DFT results

* Ti2MnIr (P4/mmm): r2SCAN average Bader volume of Ti 9.2 Å³, average Bader volume of Mn 15.7 Å³, average Bader volume of Ir 21.2 Å³
* CsTiSnCl6 (C2): r2SCAN+U+rVV10 hole eff. mass (b direction) 5.4 m₀, m* of holes at 9° from the normal to (100) 9.7 m₀